Cr incorporated on the B sublattice (Cr_B) in cubic BN (charge -1, spin 2, about Cs symmetry, nucleus: B with 4 N at 1.50 to 1.59 Å, 2.59 Å from the atom with the most spin) was studied in HSE06 hybrid DFT, where its net spin on the atom (in its Voronoi cell) equals 0.013 electrons, its net s spin on the atom (in its PAW sphere) equals 0.002 electrons and its net p spin on the atom (in its PAW sphere) equals 0.005 electrons. Within r2SCAN+rVV10 on r2SCAN geometries, the recoil ejection of P from the surface of clean InP(110) (kick 25° from the outward normal at a random open azimuth to the P atom with 3 P-In bonds to the surface, 0.01 Å below the highest atom, 1.47 nm² cell at 0 K) (remark: not checked against measurements) is found to have a frozen-atom removal energy (to take neutral P far away with every atom frozen) of 5.57 eV. Within r2SCAN on r2SCAN+rVV10 geometries, a surface Si atom (bonded to O and 2 N, and to C of the adsorbate; 2.0 Å below the adsorbate-free surface's top heavy atom) beside reacted CF2 (inserted into a surface Si-N bond) on amorphous Si2N2O terminated with 1.7 NH2, 3.4 OH and 3.4 NH per nm² (adsorbate coverage of 0.85 per nm²) (remark: one small patch, and a learned potential made the glass; the surface is metastable, as it has a lower form; other products may be lower) is found to have a Bader charge of Si (ground state) of 3.05 e and a Bader charge of Si (with the core hole, counting its charge) of 2.90 e. Within optB88-vdW//rev-vdW-DF2, the reaction Rh(EtCp)(cod)* → Rh(cod)* + (EtCp)* on Rh(111) precovered with 5.7 NH per nm² (1.57 nm² cell, cod: 1,5-cyclooctadiene) (remark: the same calculation in rev-vdW-DF2 missed its lab check on clean surfaces' barriers; the clean surface's value is doubtful; the saddle is mainly another motion than the bond's breaking; it binds differently on the clean surface) is found to have an energy of the transition state less that on the clean surface, both relative to the gas of 1.01 eV.